At the DFT (PBEsol) level, a sheet of MoS2Te2W (remark: doubtful) shows a mixing enthalpy ΔH_mix with respect to WMoTe4 and WMoS4 in the same 2D structure of -86.53 meV atom⁻¹.
At the optB88-vdW level, a sheet of MoSTe3W shows a mixing enthalpy ΔH_mix with respect to WMoTe4 and WMoS4 in the same 2D structure of -10.10 meV atom⁻¹.